First-principles data

| Formula | Space group | Theory | Mixing energy relative to Ga<sub>4</sub>AlPAs<sub>4</sub> and In<sub>4</sub>AlPAs<sub>4</sub> in the Imm2 structure [meV/atom] |
|---|---|---|---|
| ordered In<sub>0.6</sub>Ga<sub>0.2</sub>Al<sub>0.2</sub>P<sub>0.2</sub>As<sub>0.8</sub> | Cm | DFT (PBEsol) | 5.4 |